{"compound": "cubic diamond (C)", "system": "substitutional O, charge state -1, 1 unpaired electron", "method": "DFT (r2SCAN)", "remark": "rough, as its spin state depends on the k-points", "distance from O to C (the 2 nearest C) [Å]": 1.40, "stretching force constant between O and C (the 2 nearest C) [eV/Å²]": 16.5, "distance from O to C (the 3rd nearest C) [Å]": 2.02, "stretching force constant between O and C (the 3rd nearest C) [eV/Å²]": 5.9, "distance from O to C (the 4th nearest C) [Å]": 2.12, "stretching force constant between O and C (the 4th nearest C) [eV/Å²]": 8.6}
{"compound": "3C-SiC", "space_group": "F4̄3m, cubic", "system": "O in an interstitial position, uncharged", "method": "hybrid DFT (HSE06)", "remark": "from a small supercell, whose images affect the defect strongly", "distance from O to C (the nearest C) [Å]": 1.40, "distance from O to Si (the nearest Si) [Å]": 1.59, "distance from O to Si (the 2nd nearest Si) [Å]": 1.99, "distance from O to C (the 2nd to 3rd nearest C) [Å]": 2.47}